Calculated properties

At the optB88-vdW level, CoAg2Cu in Pmm2, #25 shows an electronic DOS in a window of about ±0.4 eV centered on the Fermi energy of 0.906 states/eV per atom, a spin polarization near the Fermi level of -65.68 % and a largest local spin magnetic moment μ_spin of 1.611 μB.
According to BEEF-vdW, Pd3Cu7 in C2/m (remark: doubtful: it includes the strain energy of another functional's geometry) has an enthalpy of formation of -0.1 eV atom⁻¹.
According to PBEsol, Er substituting for Ir in fcc Ir in Fm-3m (1 in 27) has a lattice parameter along the a axis of 3.850 Å, a ⟨d⟩ from the doped site to its 12 NNs of 2.737 Å and a ΔV/V (per-atom volumes) of 1.597 %.
According to r2SCAN, Am2AsP in P4/mmm has a calculated energy gap of 0.0 eV.
At the HSE06 level, Cr substituting for Mo (site 2 of 2) in HfNb3Mo2N6 in P3m1 (1 in 8) shows an electronic DOS in a window of about ±0.4 eV centered on the Fermi energy of 0.224 states/eV per atom, a spin polarization near the Fermi level of -7.56 %, a total magnetization of the cell of 1.897 μB and a largest local spin magnetic moment μ_spin of 2.739 μB.
At the mBEEF level, Sb replacing Te (SbTe) (site 3 of 4) in NbMo2Se2Te4 in P3m1, #156 (1-in-16 replacement) (remark: doubtful: it includes the strain energy of another functional's geometry) shows a substitution energy of 1.2 eV.
At the PBEsol level, the BaHgAsF (100) surface in P4/nmm, #129 (film 8.9 angstroms in thickness) shows a conduction band minimum below the vacuum level of 2.8 eV.
According to PBEsol, Sn substituting for In (5-fold site) in Ba2Mg4In3Ga in C222 (1 in 9) has an electronic DOS in a window of about ±0.4 eV centered on the Fermi energy of 0.591 states/eV per atom.
At the r2SCAN level, Bi replacing Se (BiSe) in a sheet of ordered GaSe0.5S0.5 (1-in-8 replacement) shows a substitution energy of 2.6 eV.
According to PET-OMat-S (machine-learned potential), MoWO6 in P4mm (remark: doubtful: the cell and its end members may not have kept one structure) has a formation energy referenced to the P4/nmm phases of WO3 and MoO3 of 8.452 meV atom⁻¹.
At the r2SCAN+rVV10 level, the Pb3SSe2 (010) surface in C2/c, #15 (film 12.8 angstroms in thickness) shows a conduction band minimum below the vacuum level of 3.5 eV.
At the PBEsol level, a neutral Mg monovacancy (VMg) (site 2 of 3) in Mg5Pt3 in P-1, #2 (32-atom supercell, Pt-rich conditions) shows an E_f of 1.2 eV.
According to HSE06, the MnPbTeO6 (11-20) surface in P312, #149 (film 7.7 angstroms in thickness) (remark: not the ground state) has a largest local spin magnetic moment μ_spin of 2.725 μB.
According to r2SCAN, Cu replacing Rh (Cu_Rh) in VRh2Ga in P4/mmm, #123 (1-in-16 replacement) has an electronic DOS in a window of about ±0.4 eV centered on the Fermi energy of 0.614 states/eV per atom.
According to optB86b-vdW, Cr substituting for Fe in FeSi2 in P4/mmm (1 in 8) has an electronic DOS in a window of about ±0.4 eV centered on the Fermi energy of 0.344 states/eV per atom.
At the HSE06+D3(BJ) level, a neutral native As interstitial (As_i) in AsS in P212121, #19 (32-atom supercell, As-rich conditions) (remark: doubtful: it includes the strain energy of another functional's geometry) shows an E_f of 0.8 eV.
According to BEEF-vdW, MgPtAl5 in P4/mmm has an electronic DOS in a window of about ±0.4 eV centered on the Fermi energy of 0.336 states/eV per atom.
According to LDA, the ordered PbSnSe0.5Te1.5 (10-10) surface in R-3m, #166 (film 6.4 angstroms in thickness) has a valence band maximum below the vacuum level of 4.8 eV.
According to LDA, the Sc4Pd2Al (0001) surface in R-3m, #166 (film 22.0 angstroms in thickness) has an electronic DOS in a window of about ±0.2 eV centered on the Fermi energy of 0.814 states/eV per atom.
At the HSE06 level, the (110) surface of Ba5AgZn4 in P4/mmm (11.3 Å film) shows an electronic DOS in a window of about ±0.2 eV centered on the Fermi energy of 0.875 states/eV per atom.
According to HLE16, the SrCaMgAsSb (100) surface in Cmc21, #36 (film 4.5 angstroms in thickness) has a valence band maximum below the vacuum level of 4.0 eV.
According to PBEsol, Hg replacing Al (HgAl) in purple plague (AuAl2) in Fm-3m, #225 (1-in-16 replacement) has an electronic DOS in a window of about ±0.4 eV centered on the Fermi energy of 0.299 states/eV per atom.
At the r2SCAN level, Ba2FeBiO6 in Fm-3m, #225 (remark: not the ground state) shows an electronic DOS in a window of about ±0.2 eV centered on the Fermi energy of 0.086 states/eV per atom, a spin polarization near the Fermi level of 56.40 % and a largest local spin magnetic moment μ_spin of 2.833 μB.
At the LDA level, a (100) slab of shcherbinaite (V2O5) (film 3.5 angstroms in thickness) (remark: doubtful: it includes the strain energy of another functional's geometry) shows a surface energy σ of 0.6 J/m².